Simulation summary

rev-vdW-DF2 gives a single Cu atom adsorbed on the bare Ta-terminated θ-TaN(0001) surface (remark: the same calculation in r2SCAN+rVV10 missed its lab check on barriers) a lowest-barrier direction's hop activation energy of 0.174 eV.
DFT (PBEsol) predicts that a single Co adatom on Ru(0001) with Mn in a quarter of its top layer (remark: not checked against measurements; the added element's arrangement is assumed) has a lowest-barrier direction's hop activation energy of 0.370 eV.
DFT (PBEsol) gives a single Cu adatom on Cu(100) under 3% biaxial compressive strain (remark: not checked against measurements) a lowest-barrier direction's hop activation energy of 0.548 eV.
RPBE predicts that a single Rh adatom on Rh(111) with Mg in a quarter of its top layer (remark: not checked against measurements; the added element's arrangement is assumed) has a lowest-barrier direction's hop activation energy of 0.770 eV.
HSE06//r2SCAN+rVV10 predicts that a single Au adatom on bare AlN(10-10) (remark: the same calculation in r2SCAN+rVV10 missed its lab check on barriers) has a lowest-barrier direction's hop activation energy of 0.656 eV and an Ea for hopping along the second-fastest diffusion direction of 0.657 eV.
RPBE predicts that an isolated Rh adatom on O-covered Mo(110) (0.5 ML O in threefold hollows, 2×1 structure) (remark: the same calculation in r2SCAN+rVV10 missed its lab check on barriers; the adatom is metastable, as it's lower once it enters or rearranges the surface) has a lowest-barrier direction's hop activation energy of 0.778 eV and an Ea for hopping along the second-fastest diffusion direction of 1.282 eV.
r2SCAN+rVV10 gives the Cu monomer on W(110) with a quarter of the first-layer atoms replaced by Pd (remark: not checked against measurements; the added element's arrangement is assumed) a lowest-barrier direction's hop activation energy of 0.456 eV and an activation energy for adatom exchange with a surface atom of 0.611 eV.
r2SCAN+rVV10 predicts that a single Au adatom on TiN(111), with a full layer of O in the places of the next N (remark: this method missed its lab check on barriers; the adatom is metastable, as it's lower once it enters or rearranges the surface; an idealized termination) has a lowest-barrier direction's hop activation energy of 0.080 eV.
RPBE gives a single Ru adatom on Co(0001) with Ta in a quarter of its top layer (remark: not checked against measurements; the added element's arrangement is assumed) a lowest-barrier direction's hop activation energy of 0.485 eV and an activation energy for adatom exchange with a surface atom of 0.995 eV.
RPBE gives a single Cu adatom on Ta(110) with Cu in a quarter of its top layer (remark: not checked against measurements; the added element's arrangement is assumed) a lowest-barrier direction's hop activation energy of 0.364 eV.
RPBE predicts that a single Pt adatom on Pt(111) at an O coverage of 0.25 ML (remark: not checked against measurements; the adatom is metastable, as it's lower once it enters or rearranges the surface; the added element's arrangement is assumed) has a lowest-barrier direction's hop activation energy of 0.747 eV.
r2SCAN+rVV10 predicts that one Ir adatom on strained Ti(0001) (εxx = εyy = +1.5%) (remark: not checked against measurements) has a lowest-barrier direction's hop activation energy of 0.210 eV.
DFT (PBEsol) predicts that a single Pt adatom on 1L-MoS2 (remark: the same calculation in r2SCAN+rVV10 missed its lab check on barriers) has a lowest-barrier direction's hop activation energy of 0.698 eV.
HSE06//r2SCAN+rVV10 predicts that one Al atom adsorbed on clean p(2×2)-reconstructed Si(100) with asymmetric dimers (remark: the same calculation in r2SCAN+rVV10 missed its lab check on barriers; may depend on the cell and k-mesh) has a lowest-barrier direction's hop activation energy of 0.188 eV and an Ea for hopping along the second-fastest diffusion direction of 0.648 eV.
HSE06//r2SCAN+rVV10 gives a single Mo adatom on clean GaAs(110) (remark: the same calculation in r2SCAN+rVV10 missed its lab check on barriers; it may sink or react before it hops; it lies within the top layers, so is no ordinary adatom; functionals disagree on its spin) a lowest-barrier direction's hop activation energy of 0.759 eV and an Ea for hopping along the second-fastest diffusion direction of 1.469 eV.
r2SCAN+rVV10 predicts that a single Sn atom adsorbed on graphene (remark: this method missed its lab check on barriers) has a lowest-barrier direction's hop activation energy of 0.014 eV.
RPBE gives a single Co adatom on bare CoSi2(111), ending in a Si-Co-Si trilayer (remark: the same calculation in r2SCAN+rVV10 missed its lab check on barriers) a lowest-barrier direction's hop activation energy of 1.727 eV.
RPBE gives one Ru adatom on strained Ir(111) (εxx = εyy = +1.5%) (remark: not checked against measurements; functionals disagree on its spin) a lowest-barrier direction's hop activation energy of 0.372 eV.
DFT (PBEsol) predicts that an individual ruthenium adatom on the surface of monolayer 1T-SnS2 (remark: the same calculation in r2SCAN+rVV10 missed its lab check on barriers; assumes that the spin changes freely along the path; functionals disagree on its spin) has a lowest-barrier direction's hop activation energy of 2.673 eV.
RPBE predicts that a single W adatom on clean RuAl(110) (remark: the same calculation in r2SCAN+rVV10 missed its lab check on barriers) has a lowest-barrier direction's hop activation energy of 1.576 eV.
r2SCAN+rVV10 predicts that a single Ga adatom on clean GaN(10-10) (remark: this method missed its lab check on barriers) has a lowest-barrier direction's hop activation energy of 0.470 eV and an Ea for hopping along the second-fastest diffusion direction of 1.100 eV.
r2SCAN+rVV10 gives an individual B atom on the (111) surface of Ag (remark: this method missed its lab check on barriers) a lowest-barrier direction's hop activation energy of 0.051 eV.
RPBE predicts that an isolated Cl atom on pristine W2N(001) (tetragonal, prototype β-Mo2N) (remark: the same calculation in r2SCAN+rVV10 missed its lab check on barriers; the surface is metastable, as it has a lower form) has a lowest-barrier direction's hop activation energy of 0.192 eV.
r2SCAN+rVV10 predicts that a single W adatom on 1L-WS2 (remark: this method missed its lab check on barriers; the adatom is metastable, as it's lower once it enters or rearranges the surface) has a lowest-barrier direction's hop activation energy of 0.356 eV.
r2SCAN+rVV10 predicts that a single W adatom on monolayer WSe2 (remark: this method missed its lab check on barriers; the adatom is metastable, as it's lower once it enters or rearranges the surface) has a lowest-barrier direction's hop activation energy of 0.236 eV.